Simulation summary

When kappa-Zr9Re4B is calculated with DFT (r2SCAN), the volume is 19.3 Å³/atom.

We ran DFT (r2SCAN) on La2Rh4SnSb3 (P-4m2, #115) and found that its shear modulus is 41 GPa and its Young's modulus is 110 GPa.

We ran the study of a molecule's splitting in DFT (r2SCAN, on a path from the gas that only a learned potential relaxed) on a (102) slab of Sc4O (P2/m, #10) (remark: on (102)) and found that its barrier to splitting gaseous H2 in r2SCAN is 0 eV.

We ran r2SCAN+rVV10 on Ga2SeO6 (P4_2/mnm, #136) and found that its bulk modulus is 223 GPa.

When chalcopyrite MgSiP2 is calculated with DFT (r2SCAN), the binding energy of a hydrogen-like donor is 49.4 meV, the orbital radius of a hydrogen-like donor is 14.4 Å and the static permittivity that screens a point charge is 10.1.

When a (001) slab of Te3SeO8 (P-1, #2) is calculated with HSE06, as a correction to r2SCAN+rVV10, the ionisation energy by HSE06 is 6.69 eV and the electron affinity by HSE06 at the most stable face is 2.67 eV.

We ran an optimally tuned hybrid (PBE-based, with a spin-orbit correction) on Li2InAlTe4 (C2, #5) and found that its computed excess of the least direct gap over the band gap, by the optimally tuned hybrid is 0.00 eV.

We ran DFT (r2SCAN) on a (11-23) slab of MoCr7 (R-3m, #166) (no spin) and found that its surface energy is 3.63 J/m2.

When interstitial Cu in CoNiSi4 (P4/mmm) is calculated with DFT (r2SCAN), the binding energy of one added Cu atom is -1.88 eV, the volume that one added Cu atom takes up is 7.3 Å³ and the change of the cell's net moment with one Cu atom added is 0.00 μB.

We ran DFT (r2SCAN) on CuBSeS (Cc, #9) and found that its energy of formation is -0.31 eV/atom.

We ran DD-r2SCANH with spin-orbit coupling on TiAs2O7 (C2/c) and found that its computed band gap is 5.66 eV.

When selenium-site germanium (Ge(Se)) in ordered Mg0.4Cd0.6Se (I-4m2, #119) is calculated with r2SCAN+rVV10, against HSE06's band edges, the defect's donor level, below the conduction-band bottom is 1.44 eV and the defect's deepest level, from the nearer band edge is 0.82 eV.

When a (0001) slab of Na8Tl7Ni8GaF48 (P312, #149) is calculated with DFT (r2SCAN), the surface energy is 0.30 J/m2.

When Sr4Ir6O19 (I23, #197) is calculated with DFT (PBEsol), the energy of formation is -1.49 eV/atom.

We ran DFT (r2SCAN) on YAlSiO5 (Pbam, #55) and found that its shear modulus is 124 GPa and its Young's modulus is 311 GPa.

When Ni4Ga3Ge (R3) is calculated with DFT (PBEsol), the phonon-limited resistivity at 300 K is 12.8 μΩ cm.